B3LYP-D4/C-PCM predicts that the aqueous cleavage of the Si-O bond of Si(OH)2-O in the ring Si(OH)2O(SiH2O)3 (a cluster model of SiO2) by water (associative pathway in pure water, 3 extra explicit H2O) (remark: this method missed its lab check) has a ΔG at 25 °C from the lower to the upper of the two points defining the ωB97M-V barrier of 89.1 kJ mol⁻¹.

B3LYP-D4/C-PCM gives water-induced Si–O bond scission in aqueous SiF3-OSi(OH)3 (a molecular model of SiO2) (associative pathway in pure water, 3 extra explicit H2O) (remark: this method missed its lab check) a ΔG at 25 °C from the lower to the upper of the two points defining the ωB97M-V barrier of 20.6 kJ mol⁻¹.

B3LYP-D4/C-PCM predicts that the hydrolysis of the Si–O bond of Si(CH3)3-OCH2CH3 in aqueous solution (extra explicit H2O: 3, medium: pure water, mechanism: direct with no adduct) (remark: this method missed its lab check) has a ΔG at 25 °C from the lower to the upper of the two points defining the ωB97M-V barrier of 148.3 kJ mol⁻¹.

B3LYP-D4/C-PCM gives the aqueous cleavage of the As-O bond of As(OH)2-OAs(OH)2 (a cluster model of the native oxide of a III-V compound of As) by HCl (direct mechanism with no adduct intermediate, 3 additional explicit waters, preformed etchant complex at 1 mol/L) (remark: this method missed its lab check) a ΔG at 25 °C from the lower to the upper of the two points defining the ωB97M-V barrier of 30.1 kJ mol⁻¹.

B3LYP-D4/C-PCM gives the aqueous cleavage of the Si-N bond of Si(NH2)(OH)2-NHSiH3 (a cluster model of silicon nitride) by F⁻ (3 further explicit waters, etchant at 1 mol/L, associative path) (remark: this method missed its lab check; ωB97M-V's Si-N barriers are far below those from measured etch rates) a ΔG at 25 °C from the lower to the upper of the two points defining the ωB97M-V barrier of 81.5 kJ mol⁻¹.

B3LYP-D4/C-PCM gives the Si–H cleavage reaction of Si(OH)2F-H with HF2⁻ in water (explicit solvation by 3 further H2O, 1 mol dm⁻³ etchant, by an associative mechanism) (remark: this method missed its lab check) a ΔG at 25 °C from the lower to the upper of the two points defining the ωB97M-V barrier of 70.6 kJ mol⁻¹.

B3LYP-D4/C-PCM predicts that Ga–Sb bond oxidation in GaCl2(H2O)-SbH2 (GaSb cluster model) by aqueous H2O2 (3 extra explicit H2O, [etchant] = 1 M, multistep oxidation pathway) (remark: this method missed its lab check; B3LYP-D4 and ωB97M-V disagree, so the saddle may be misplaced; the metal has fewer neighbors than in many solids, so may react far more easily than its film; the metal may hold too few waters; ωB97M-V's barriers on metals are below measured ones) has a ΔG at 25 °C from the lower to the upper of the two points defining the ωB97M-V barrier of 71.6 kJ mol⁻¹.

B3LYP-D4/C-PCM predicts that the aqueous cleavage of the Si-C bond of Si(OH)2F-CH2SiH3 (a cluster model of SiC or SiCO) by OH⁻ (3 further explicit waters, etchant at 1 mol/L, associative path) (remark: this method missed its lab check) has a ΔG at 25 °C from the lower to the upper of the two points defining the ωB97M-V barrier of 139.5 kJ mol⁻¹.